Calculated properties

SnGe$_{5}$Pb$_{2}$ (R3m, rhombohedral) / DFT-HSE06 / volume 29 Å³/atom